Computed values

freestanding (0001)-oriented α-Al2O3 (corundum structure, R-3c) film 8 cation layers thick, indexed on a 4.8 × 4.8 × 13.0 Å cell, with 2 HF taken up on each face per 20 Å² cell / r2SCAN+rVV10 (remark: not checked against measurements; sensitive to the arrangement of H) / mean bond length of F bound to 1 cation (at the face with the higher vacuum level): 1.73 Å / mean Bader charge of F bound to 1 cation (at the face with the higher vacuum level): -0.85 e / average bond length d_avg of F coordinated to 3 metal atoms at the surface with higher E_vac: 1.99 Å / Bader charge averaged over F atoms bound to 3 cations on the face of higher vacuum level: -0.91 e / average bond length d_avg of O coordinated to 3 metal atoms at the surface with higher E_vac: 1.81 Å / Bader charge averaged over O atoms bound to 3 cations on the face of higher vacuum level: -1.65 e
a free-standing (111) film of 3 cation layers cut from polar orthorhombic (Pca21) HfO2, polar axis c, with 4 × (O replaced by 2 F) on each face per 45 Å² cell, faces named by its polarization as cut / r2SCAN+rVV10 (remark: not checked against measurements; the film left that phase as it relaxed, and what it became depends on the search) / mean bond length of F bound to 1 cation (at the polarization's negative face): 1.89 Å / mean Bader charge of F bound to 1 cation (at the polarization's negative face): -0.68 e / mean cation–F bond length for 2-coordinate F on the negatively polarized surface: 2.10 Å / average partial charge (Bader) of F with cation coordination number 2 at the negative polar surface: -0.74 e / mean cation–F bond length for 3-coordinate F on the negatively polarized surface: 2.27 Å / average partial charge (Bader) of F with cation coordination number 3 at the negative polar surface: -0.79 e
isolated slab with 5 metal-atom layers built from bulk P42/nmc Hf0.5Zr0.5O2 in the (101) orientation, indexed on a 3.6 × 3.6 × 5.2 Å cell, Hf and Zr in alternate planes, with 1 HF taken up on each face per 45 Å² cell / r2SCAN+rVV10 (remark: not checked against measurements; sensitive to the arrangement of H) / mean bond length of F bound to 1 cation (at the face with the higher vacuum level): 1.95 Å / mean Bader charge of F bound to 1 cation (at the face with the higher vacuum level): -0.73 e / average bond length d_avg of O coordinated to 3 metal atoms at the surface with higher E_vac: 2.16 Å / Bader charge averaged over O atoms bound to 3 cations on the face of higher vacuum level: -1.33 e / average bond length d_avg of O coordinated to 4 metal atoms at the surface with higher E_vac: 2.21 Å / Bader charge averaged over O atoms bound to 4 cations on the face of higher vacuum level: -1.33 e
unsupported (111) nanosheet comprising 5 cationic layers of orthorhombic Pca21-ZrO2, polar axis c, with 2 × (O replaced by 2 F) on each face per 46 Å² cell / r2SCAN+rVV10 (remark: not checked against measurements; it may have no barrier to the lower form; only metastable) / mean bond length of F bound to 1 cation (at the polarization's positive face): 1.91 Å / mean Bader charge of F bound to 1 cation (at the polarization's positive face): -0.68 e / average bond length of 2-fold coordinated F at the positive polar surface: 2.14 Å / average Bader charge of 2-fold coordinated F on the positive polar surface: -0.77 e / average bond length of 3-fold coordinated F at the positive polar surface: 2.32 Å / average Bader charge of 3-fold coordinated F on the positive polar surface: -0.78 e